Calculated properties

At the PBEsol+DMFT level, LaRu2GeSi in I4mm, tetragonal shows a largest persistent d-electron local moment in the paramagnet of 0.032 μB, a maximum instantaneous local moment of a d shell of 1.452 μB and a quasiparticle mass enhancement 1/Z of 1.083.